First-principles data

r2SCAN+rVV10 run on amorphous SiO2 surface bearing 4.1 OH per square nanometre, etch step (*O)2Si(OH)2 + HCl(g) → (*O)2SiCl(OH) + H2O(g) (HCl replacing OH), initial Si site coordination: 4 O at 1.60/1.63/1.64/1.64 Å, A_cell = 1.45 nm² (remark: one patch of a glass that a learned potential made; one site of one small amorphous model; the surface is metastable, as it has a lower form) finished: d(Si–Cl) of the new bond in the product = 2.02 Å
r2SCAN+rVV10 run on 4H-SiC(0001), with one H on each top Si atom, etch step (*C)3SiH + HCl(g) → (*C)2SiHCl + *CH (HCl breaking the Si-C back bond), 0.98 nm² cell (remark: on the hexagonally stacked one of this polytype's two terraces) finished: newly formed Si–Cl bond distance in the product state = 2.07 Å, newly formed C–H bond distance in the product state = 1.08 Å
r2SCAN+rVV10 run on Si(100)(2×1)-H, one H atop each dimer atom, etch step (*Si)2(*SiH)SiCl + HCl(g) → (*Si)(*SiH)SiCl2 + *SiH (HCl breaking the Si-Si back bond), 1.18 nm^2 surface supercell (remark: other bonds change too) finished: d(Si–Cl) of the new bond in the product = 2.08 Å, d(Si–H) of the new bond in the product = 1.50 Å
r2SCAN+rVV10 run on (100)-(2×1) Si0.5Ge0.5 with one Cl on each dimer atom, etch step (*Ge)(*GeCl)(*Si)SiCl + Cl2(g) → (*Ge)(*Si)SiCl2 + *GeCl2 (Cl2 breaking the Si-Ge dimer bond), 1.22 nm^2 surface supercell (remark: one random arrangement of the alloy) finished: d(Si–Cl) of the new bond in the product = 2.09 Å, d(Ge–Cl) of the new bond in the product = 2.25 Å